Q: What does r2SCAN+rVV10 give for TaCl5(ads) on clean Cu(100) (0.99 intact molecules per nm²)?
A: The shortest bond length between an Ta atom of the adsorbate and an Cu atom of the surface is 2.82 Å, the shortest bond length between an Cl atom of the adsorbate and an Cu atom of the surface is 2.33 Å and the largest Ta-Cl bond length change upon adsorption is 0.151 Å.